Task: estimate the r2SCAN+U result for the (100) facet of SrFeO(BO3) (space group Pnma).
Answer: E_surf 0.7 J m-2

Task: estimate the r2SCAN+rVV10 result for Ag2BiGeO5 (space group P21/c).
Answer: theoretical smallest direct gap 0.62 eV

Q: What does an optimally tuned hybrid (PBE-based) give for Y2Zr2O2N2I3F (space group Pmmn)?
A: The tuned short-range exact-exchange mixing parameter is 44.7 % and the quadratic spread of the Wannier function used to tune the functional is 2.38 Å².

Q: What does r²SCAN give for the (111) facet of Sc3Pt4In (space group Pmma)?
A: The E_surf is 1.3 J m-2.

Task: estimate the r2SCAN+rVV10 result for TeO2F2 (space group P21/c).
Answer: degree of cancellation of the positive thermal expansivity contribution by negative-γ phonon modes at room temperature (r2SCAN meta-GGA) 0.00 %, lowest principal thermal expansivity at room temperature from r²SCAN 2.3 ×10⁻⁶ K⁻¹ and largest principal value of the r²SCAN thermal expansion tensor at room temperature 35.4 ×10⁻⁶ K⁻¹

In the lab, I (Cmce) shows a cohesive energy of 1.1073 eV per atom (standard enthalpy of atomization at 298 K).
Q: What does the RPA on formation and cohesion (on r2SCAN's orbitals) give for orthorhombic elemental iodine?
A: The RPA cohesive energy is 1.18 eV/atom and the RPA energy of formation ΔE_f is 0.00 eV/atom.

Q: What does r2SCAN+rVV10 give for the (001) facet of W9Se13S17 (space group P1)?
A: The E_surf is 0.1 J m-2.

Task: estimate the r2SCAN+rVV10 result for Mo2Sb3P2 (space group P1).
Answer: ρ 6.80 g cm⁻³, E_hull (compound itself excluded from the hull) 45 meV/atom, E_coh per atom 4.30 eV/atom and density of states at the Fermi energy 0.32 per eV per atom